[DFT (r2SCAN)] Au2Zn3(0001) surface [P-3m1], t_film = 10.6 Å: ⟨d_NN⟩ = 2.585 Å, vertical distance between the film's topmost and bottommost nuclei = 8.861 Å, smallest interatomic separation = 2.553 Å
[AM05] Cd3Hg2Se5 [R3m], (11-20) surface, 8.6 Å film: conduction band minimum below the vacuum level = 4.17 eV
[hybrid DFT (HSE06)] BaGa4Al3 [P4/mmm], Zn-for-Al substitution (8-fold site), with 4.17% zinc: average DOS within approximately ±0.4 eV of the Fermi level = 0.244 states/eV per atom
[PET-OMat-S (machine-learned potential)] FePdPt3 [P-1]: elastic-constant Debye temperature T_D = 274.6 K
[DFT (r2SCAN)] MgSn2As2(11-20) surface [R-3m], t_film = 6.1 Å: calculated lowest direct bandgap = 0.801 eV
[r²SCAN+SOC] PtAgF6 [R-3], neutral Ag on the Pt site, supercell of 32 atoms: average DOS within approximately ±0.4 eV of the Fermi level = 0.471 states/eV per atom
[hybrid DFT (HSE06)] YRuO3 [Pnma]: net magnetization = 0.20 μB per atom
[r²SCAN+D3(BJ)] ZrSeTe [P21/m], Br substituting for Te, 25% Br: unit-cell edge length a = 6.565 Å, b = 3.851 Å, cell length c = 6.651 Å, average distance from the impurity site to the 3 nearest atoms = 2.831 Å, change in cell volume per atom = -2.581 %
[r²SCAN+SOC] VSe5 [Cmcm], sheet, 1 layer: vacuum work function = 4.57 eV
[HISS] Sc2Mn3Cd4 [Fmmm]: calculated energy gap = 0.00 eV
[DFT (LDA)] CuB2C8N8, sheet: conduction band minimum below the vacuum level = 8.10 eV
[r²SCAN+D3(BJ)] WVS4 [Cm], sheet, 2 layers: ⟨d_NN⟩ = 2.359 Å, distance between the outermost atomic planes = 9.031 Å, average interlayer spacing = 6.004 Å
[r²SCAN+SOC] Nb10Mo [C2/m], (001) surface, 6.2 Å film: vacuum work function = 3.63 eV
[BEEF-vdW] ScNiSn [P-62m], (10-10) surface, 12.3 Å film: average DOS within approximately ±0.2 eV of the Fermi level = 0.653 states/eV per atom
[v2-sregTM] TiVCSi [Pmm2], neutral C vacancy, supercell of 32 atoms: average DOS within approximately ±0.4 eV of the Fermi level = 0.681 states/eV per atom
[DFT-PBEsol] K2Li2SnTe4 [Fmm2]: calculated energy gap = 0.95 eV